DFT results

| Formula | System | Functional | Remark | log₁₀ of the uptake selectivity ratio, TiN(100) over HfO<sub>2</sub>, at 150 °C | log₁₀ of the uptake selectivity ratio, TiN(100) over HfO<sub>2</sub>, at 250 °C | log₁₀ of the uptake selectivity ratio, TiN(100) over HfO<sub>2</sub>, at 350 °C |
|---|---|---|---|---|---|---|
| clean TiN(100) versus amorphous HfO<sub>2</sub> with a surface OH density of 6.7 per nm² | initial uptake of tetrakis(dimethylamido)hafnium after the inhibitor 3-hexyne (100 Pa; a full layer wherever it stays), precursor pressure of 10 Pa | transition-state theory on optB88-vdW//r2SCAN+rVV10 (no better than guessing on published processes) | r2SCAN+rVV10 missed its lab check on sticking probabilities; first steps on ideal surfaces, not a film's selectivity; one patch of a glass that a learned potential made; this approach missed its lab check on selectivity; uptake on TiN(100) is rough | -20.4 | -18.8 | -17.6 |